Computed values

compound & space group & system & functional & workfunction [eV] \\
\hline
Y-Pt-Ga compound Y$_{4}$PtGa$_{3}$ & No. 44 & (011) facet, Y termination above Ga and Y & r2SCAN & 2.74 \\
Y3Cu2 & Cmmm & (010) surface, ending in Y over Cu & r2SCAN & 2.90 \\
Co-Ir compound Co$_{2}$Ir & No. 8 & (100) facet, a half layer of Ir termination above Co & r2SCAN & 4.50 \\
chromium gallium carbide (Cr$_{3}$GaC) & No. 221 & (111) facet, Cr$_{3}$Ga termination above C & r2SCAN & 4.55 \\